HSE12 gives Pt<sub>2</sub>Cu<sub>5</sub>Ag [I4/mmm] a calculated energy gap of 0.00 eV. r²SCAN gives RuAuBi<sub>2</sub>O<sub>6</sub> [R3] a calculated energy gap of 0.45 eV. DD-r2SCANH gives LiHfRhSn [F-43m] a calculated energy gap of 1.76 eV. rVV10 predicts that YbOCl [R-3m] (at 4 GPa) has a calculated energy gap of 0.00 eV. HSE gives CaTlSbI<sub>4</sub>Br<sub>2</sub> [C2] a calculated energy gap of 2.86 eV. HSE gives Hf<sub>2</sub>ZrTi<sub>3</sub>N<sub>6</sub> [C2/m] a calculated energy gap of 0.00 eV. HSE predicts that BeZnGe<sub>2</sub>As<sub>4</sub> [I-42m] has a calculated energy gap of 0.46 eV. HSE predicts that Ir<sub>5</sub>Si [Cmmm] has a calculated energy gap of 0.00 eV. HSE predicts that ZrRhCoAl [F-43m] (remark: not the ground state) has a calculated energy gap of 0.00 eV. HSE gives MgZnSeS [Cc] a calculated energy gap of 3.40 eV. MN12-SX gives SrMoO4 [Cmcm] a calculated energy gap of 5.64 eV. ωB97X predicts that FrYSe<sub>2</sub> [R-3m] (ε = +1.6% along [11-20], all other strain components zero) has a calculated energy gap of 7.04 eV.